Q: What does HSE06 on r²SCAN+rVV10 geometries give for layered hexagonal AlN alloyed with Ca and Zr (8.33% and 8.33% of the cation sublattice, respectively), flat layers imposed (in-plane lattice fixed to that of wurtzite (0001) at +3% biaxial strain, one Al40Ca4Zr4N48 special quasirandom structure) (remark: not checked against measurements)?
A: The valence band maximum relative to that of the wurtzite film, aligned at the anions is 0.71 eV and the E_CBM − E_CBM(wurtzite film), aligned at the anions is -0.03 eV.

Q: What does HSE06 on r²SCAN+rVV10 geometries give for layered hexagonal (held flat) GaN with Mg on 8.33% of the cation sites and Zr on 8.33% of the cation sites (clamped to the wurtzite phase's (0001) plane at -2% biaxial strain, one quasi-random Ga40Mg4Zr4N48 cell) (remark: not checked against measurements)?
A: The valence band maximum relative to that of the wurtzite film, aligned at the anions is 0.20 eV and the E_CBM − E_CBM(wurtzite film), aligned at the anions is 0.06 eV.

Task: estimate the HSE06 on r²SCAN+rVV10 geometries result for layered hexagonal GaN alloyed with Ca and Zr (8.33% and 8.33% of the cation sublattice, respectively), flat layers imposed (in-plane lattice fixed to that of wurtzite (0001) at -2% biaxial strain, one Ga40Ca4Zr4N48 special quasirandom structure) (remark: not checked against measurements).
Answer: valence band maximum relative to that of the wurtzite film, aligned at the anions 0.05 eV and E_CBM − E_CBM(wurtzite film), aligned at the anions -0.26 eV

Q: What does HSE06 on r²SCAN+rVV10 geometries give for In-doped layered hexagonal GaN (8.33% of cation sites, layers held flat) (in-plane lattice fixed to that of wurtzite (0001) at +2% biaxial strain, one Ga44In4N48 special quasirandom structure) (remark: not checked against measurements)?
A: The valence band maximum relative to that of the wurtzite film, aligned at the anions is 0.27 eV and the E_CBM − E_CBM(wurtzite film), aligned at the anions is 0.30 eV.